The ligand transfer F* + AlCl(CH3)2 → Cl* + AlF(CH3)2, which hands Cl to a top Al atom (originally bonded to 5 F; already with 1 Cl in place of as many F) on five-coordinate site of α-AlF3(01-12) (1.92 nm² cell) was studied in rev-vdW-DF2//r2SCAN+rVV10 (remark: not checked against measurements; other bonds change too), where its ΔE_ads before reaction (negative if bound) equals -1.56 eV. Within rev-vdW-DF2//r2SCAN+rVV10, the reaction O-H* + AlMe2Cl → O-AlMe2* + HCl (first ligand exchange) on α-cristobalite SiO2(101) with 4.9 single silanols per nm² (1.63 nm² cell) (remark: not checked against measurements) is found to have a ΔE_ads of the pre-reaction complex (negative when bound) of -1.29 eV, a reaction energy from separated reactants to separated products of -0.69 eV, a reaction energy from isolated reactants to adsorbed products (before desorption) of -1.13 eV and an E_des of the gas-phase product of 0.44 eV. Within rev-vdW-DF2//r2SCAN+rVV10, the reaction Ni(CO)4 → Ni(CO)3* + CO (neutral ligand's displacement) on β-Si3N4(0001) surface with 6.0 NH2/nm² and 6.0 NH/nm² (1.50 nm² cell) (remark: not checked against measurements) is found to have an adsorption energy of the reactant before it reacts (negative values mean binding) of -0.33 eV, a reaction energy from separated reactants to separated products of 0.49 eV, a reaction energy ΔE, separated reactants → separated products, at the most favorable site found of 0.30 eV, a reaction energy from separated reactants to adsorbed products, before desorption of 0.43 eV and a desorption energy of the gas-phase product of 0.06 eV. The etch step *GeCl2 + HCl(g) → *GeCl2-Cl + H (on 1 O) (HCl splitting its H-Cl bond; once the site has reacted with 2 HCl) on bare rutile GeO2(110) (1.07 nm² cell) was studied in HSE06-D3(BJ)//r2SCAN+rVV10 (remark: not checked against measurements; sensitive to the slab's thickness), where its ΔE_ads prior to reaction (< 0 when bound) equals -0.53 eV. The etch step *GaCl2 + HCl(g) → *GaCl2-Cl + H (on 1 As), where Cl is shared with Ga (HCl splitting its H-Cl bond; once the site has reacted with 2 HCl) on bare GaAs(110) (1.35 nm² cell) was studied in r2SCAN+rVV10 (remark: not checked against measurements), where its ΔE_ads prior to reaction (< 0 when bound) equals -0.40 eV and its ΔE (separated reactants → product) equals -0.86 eV. Within rev-vdW-DF2//r2SCAN+rVV10, the etch step (*Ge)(*GeH)2Ge• + COF2(g) → (*Ge)(*GeH)2GeF + COF(g) (the dangling bond taking F from COF2) on (110) surface of germanium with every outermost atom terminated by a single hydrogen atom (1.36 nm² cell) (remark: not checked against measurements) is found to have a ΔE_ads prior to reaction (< 0 when bound) of -0.17 eV, a reaction energy from separated reactants to separated products of 0.48 eV, a reaction energy from separated reactants to adsorbed products of 0.27 eV and a desorption energy E_des of the volatile product of 0.20 eV. Within rev-vdW-DF2//r2SCAN+rVV10, the ligand transfer F* + Hhfac → hfac* + HF, which hands hfac to a top Ga atom (originally bonded to 3 N and 3 F) on GaN(0001) with 0.75 ML F (relative to top-layer Ga) (1.40 nm² cell) (remark: not checked against measurements; other bonds change too; the polar slab has an unscreened field) is found to have a ΔE_ads before reaction (negative if bound) of -1.44 eV, a reaction energy from the separated reactants to the separated products of -0.91 eV, a reaction energy from the separated reactants to the adsorbed products, before desorption of -2.11 eV and a desorption energy of the volatile product of 1.20 eV. The ligand transfer F* + CH3COCl → Cl* + CH3COF, which hands Cl to a top Ga atom (originally bonded to 3 F and 2 O) on fluorinated β-Ga2O3(010) with 11.6 F/nm² (1.37 nm² cell) was studied in RPBE//r2SCAN+rVV10 (remark: not checked against measurements; the surface is metastable, as it has a lower form), where its ΔE_ads before reaction (negative if bound) equals -0.13 eV. Within rev-vdW-DF2//r2SCAN+rVV10, the etch step SOCl2(g) → Cl (on 2 In) + SOCl (on 1 In and 1 O), with the surface's In-O parted (SOCl2 breaking its S-Cl bond) on clean (111) face of In2O3 in the bixbyite structure (1.78 nm² cell) (remark: not checked against measurements) is found to have a ΔE_ads prior to reaction (< 0 when bound) of -0.89 eV and a ΔE (separated reactants → product) of -2.45 eV. Within RPBE//r2SCAN+rVV10, the reaction O-H* + TiF4 → O-TiF3* + HF (first ligand exchange) on anatase TiO2(001) surface hydroxylated with 4.7 singly coordinated (terminal) OH per nm² (1.28 nm² cell) (remark: not checked against measurements) is found to have an adsorption energy of the reactant before it reacts (negative values mean binding) of 0.13 eV, a reaction energy from separated reactants to separated products of 0.38 eV, a reaction energy ΔE, separated reactants → separated products, at the most favorable site found of 0.35 eV, a reaction energy from separated reactants to adsorbed products, before desorption of 0.15 eV and a desorption energy of the gas-phase product of 0.23 eV. Within r2SCAN+rVV10, the etch step NF3(g) → F (on 1 W) + NF2 (on 1 O) (NF3 breaking its N-F bond) on clean monoclinic WO3(001) surface (1.08 nm² cell) (remark: not checked against measurements) is found to have a ΔE_ads before reaction (negative if bound) of -0.51 eV and a ΔE_rxn (separated reactants → product) of -0.74 eV. The reaction SiH3CH3(g) → SiH3* + CH3* (dissociative adsorption) at the two atoms of the upper terrace's last dimer (bare Si and bare Si) on Si(001)-(2×1):H surface with SB steps of the rebonded type, bare only at the reaction site (4.73 nm² cell) was studied in RPBE//r2SCAN+rVV10 (remark: not checked against measurements; a bare dimer is flat rather than buckled in some state), where its adsorption energy of the reactant before it reacts (negative values mean binding) equals 0.15 eV and its reaction energy ΔE, separated reactants → product equals -1.73 eV. Within r2SCAN+rVV10, the reaction O-H* + InMe3 → O-InMe2* + CH4 (first ligand exchange) on hydroxylated wurtzite ZnO (10-10) with terminal OH, bridging OH and H2O densities of 3.0, 3.0 and 3.0 nm⁻² respectively (1.34 nm² cell) (remark: not checked against measurements; other bonds change too) is found to have an adsorption energy of the reactant before it reacts (negative values mean binding) of -1.07 eV. The ligand transfer F* + Sn(acac)2 → acac* + SnF(acac), which hands acac to a top Zn atom (originally bonded to 5 F) on ZnF2 (110) (1.65 nm² cell) was studied in RPBE//r2SCAN+rVV10 (remark: not checked against measurements), where its ΔE_ads before reaction (negative if bound) equals -0.04 eV and its reaction energy from the separated reactants to the separated products equals -0.12 eV. The ligand transfer F* + SnCl4 → Cl* + SnFCl3, which hands Cl to a top Al atom (originally bonded to 3 O and 3 F) on fluorinated alpha-Al2O3(0001), 15.3 F/nm² (1.37 nm² cell) was studied in RPBE//r2SCAN+rVV10 (remark: not checked against measurements), where its ΔE_ads before reaction (negative if bound) equals 0.20 eV and its ΔE (separated reactants → separated products, most stable surface structure found) equals 1.60 eV. The ligand transfer F* + SOCl2 → Cl* + SOFCl, which hands Cl to a top Hf atom (originally bonded to 6 F) on HfF4 in the amorphous phase (1.39 nm² cell) was studied in HSE06-D3(BJ)//r2SCAN+rVV10 (remark: not checked against measurements; one site of one small amorphous model), where its ΔE_ads before reaction (negative if bound) equals -0.99 eV, its reaction energy from the separated reactants to the separated products equals 0.08 eV, its reaction energy from the separated reactants to the adsorbed products, before desorption equals -0.21 eV and its desorption energy of the volatile product equals 0.30 eV. Within RPBE//r2SCAN+rVV10, the reaction NH3(g) + C2H5* → NH2* + C2H6(g) (exchange with a surface group; the molecule's H atom bonds to the surface group's C atom, and the rest of the molecule stays on the surface) at a surface In atom on otherwise hydrogen-covered InN(0001) surface (H on three top atoms in four, a neighbouring In bears H, 1.30 nm² cell) (remark: not checked against measurements) is found to have an adsorption energy of the reactant before it reacts (negative values mean binding) of -0.93 eV, a reaction energy from separated reactants to separated products of -0.87 eV and a reaction energy from separated reactants to adsorbed products, before desorption of -0.25 eV. The etch step HF(g) → F (on 3 Ta) + H (on 3 Ta) (HF breaking its H-F bond) on bare θ-TaN(0001), ending in Ta (0.89 nm² cell) was studied in r2SCAN+rVV10 (remark: not checked against measurements; its electronic state is in doubt; the surface is metastable, as it has a lower form), where its ΔE_ads before reaction (negative if bound) equals -0.47 eV and its ΔE_rxn (separated reactants → product) equals -3.80 eV. The reaction H(g) + F* → HF(g) (abstraction by a radical) at a surface C atom on otherwise H-covered diamond(110) (a neighbouring C bears H, 1.07 nm² cell) was studied in HSE06-D3(BJ)//r2SCAN+rVV10 (remark: not checked against measurements), where its adsorption energy of the reactant before it reacts (negative values mean binding) equals -0.03 eV, its reaction energy from separated reactants to separated products equals -1.19 eV, its reaction energy from separated reactants to adsorbed products, before desorption equals -1.21 eV and its desorption energy of the gas-phase product equals 0.02 eV. Within rev-vdW-DF2//r2SCAN+rVV10, the etch step CF4(g) → CF3 (near the surface, with no covalent bond to it) + F (on 1 Cu), with the surface's Cu-Cu and Cu-Cu formed (CF4 breaking its C-F bond) on bare Cu2O(111) (1.24 nm² cell) (remark: not checked against measurements; the surface is metastable, as it has a lower form) is found to have a ΔE_ads prior to reaction (< 0 when bound) of -0.15 eV and a ΔE (separated reactants → product) of 1.46 eV. Within r2SCAN+rVV10, the etch step *Ga + *SbH2 + HF(g) → *Ga-F + SbH3(g) (HF turning SbH2 into SbH3; once the site has reacted with 2 HF) on clean (110) surface of GaSb (1.58 nm² cell) (remark: not checked against measurements; the reference surface relaxed to a lower form) is found to have a ΔE_ads before reaction (negative if bound) of -0.53 eV, a reaction energy from the separated reactants to the separated products of 1.08 eV and a reaction energy from the separated reactants to the adsorbed products, before desorption of 0.17 eV. Within rev-vdW-DF2//r2SCAN+rVV10, the reaction N-AlMe(OiPr)* + NH2 → N-Al(OiPr)(CH2)* + NH3 (hydrogen abstraction by a radical; following N-H* + AlMe2(OiPr) → N-AlMe(OiPr)* + CH4; the grafted Al is bonded to one N and one NH2 of the surface) on AlN(10-10), with one NH2 on each top Al and one H on each top N (0.93 nm² cell) (remark: not checked against measurements) is found to have a ΔE_ads of the pre-reaction complex (negative when bound) of -0.45 eV. Within RPBE//r2SCAN+rVV10, the etch step (*GeCl)(*Si)2SiCl + Cl(g) → (*Si)2SiCl2 + *GeCl• (Cl• breaking the Si-Ge dimer bond, from the Si side) on Si0.5Ge0.5(100)-(2×1), with one Cl on each dimer atom (at a site where one Si atom starts bonded to Cl at 2.05, Si at 2.35, Si at 2.36, Ge at 2.47 Å, 1.22 nm² cell) (remark: not checked against measurements; one random arrangement of the alloy; without the halogen atom's spin-orbit coupling) is found to have a ΔE_ads before reaction (negative if bound) of -0.09 eV and a ΔE_rxn (separated reactants → product) of -1.10 eV.